| Compound | Space group | Case | Method | Result |
|---|---|---|---|---|
| NaHgAs | Pnma | - | r2SCAN+rVV10 | incompressibility 46 GPa |
| Rh3Te4 | No. 148 | non-spin-polarized | r2SCAN+rVV10 | cell volume per atom 23.7 Å³ per atom |
| AuCs2Sn(310) surface | No. 121 | - | r2SCAN | surface energy σ 0.11 J/m2 |
| AlCo4MoTi2(001) surface | No. 123 | - | r2SCAN | surface energy σ 2.47 J/m2 |
| F8Fe2Mn | No. 65 | - | r2SCAN+U | rigidity modulus 38 GPa; modulus of elasticity 98 GPa |
| B4Fe2Mn | No. 71 | - | r2SCAN with spin-orbit coupling in second variation | μ_orb of the most magnetic atom (r2SCAN) 0.006 Bohr magnetons |
| V2FeIr | Cmcm | no spin | r2SCAN | density ρ 11.52 g/cm³; crystal binding energy relative to isolated atoms 5.47 eV per atom; DOS at the Fermi level 1.172 per eV per atom |
| Nb4O15Rh2 | No. 15 | - | r2SCAN | calculated band-gap energy 0.43 eV |
| CrPt3Si2 | No. 189 | - | r2SCAN | incompressibility 198 GPa |
| LaO6Pd2V | No. 62 | - | r2SCAN | formation enthalpy -2.01 eV per atom |
| Hg2ScSn | No. 123 | - | r2SCAN+rVV10 | net magnetic moment μ 0.00 Bohr magnetons per atom |
| Mn3Pd | No. 115 | - | r2SCAN | net magnetization μ₀M with unconstrained spin directions 0.00 T; EFM − E_min (minimum over collinear and non-collinear orders) 245 meV per magnetic atom |
| CuO5TeTi | No. 14 | - | r2SCAN+rVV10 | formation enthalpy -1.86 eV per atom |
| B8Mo3Ti | No. 191 | - | r2SCAN | cell volume per atom 8.7 Å³ per atom |
| LaFeSnO5 | Pna21 | - | r2SCAN+U+rVV10 | calculated smallest direct band-gap energy Eg,dir 2.74 eV |
| C3SnSr2 | No. 2 | - | r2SCAN+rVV10 | cell volume per atom 24.0 Å³ per atom |
| Ba3InSb4Y | No. 62 | - | r2SCAN | calculated smallest direct band-gap energy Eg,dir 0.33 eV |
| AuCa | No. 63 | - | r2SCAN | formation enthalpy -0.85 eV per atom |
| O6RuSr3Y | No. 167 | - | r2SCAN | formation enthalpy -2.80 eV per atom |
| GaS3Sr | No. 5 | - | r2SCAN+rVV10 | calculated smallest direct band-gap energy Eg,dir 1.71 eV |
| AlLa2O4 | No. 139 | - | r2SCAN | density ρ 6.85 g/cm³; ΔE vs. competing phases 105 meV/atom; crystal binding energy relative to isolated atoms 6.65 eV per atom; DOS at the Fermi level 0.26 per eV per atom |
| FeMoO6Y2 | No. 14 | - | r2SCAN+U | calculated smallest direct band-gap energy Eg,dir 1.43 eV |
| Li2Ba4MgIrO6F6 | I4/mmm | - | r2SCAN+rVV10 | net magnetic moment μ 0.00 Bohr magnetons per atom |
| As2MgMn2O2Sr2 | No. 139 | - | r2SCAN | cell volume per atom 17.7 Å³ per atom |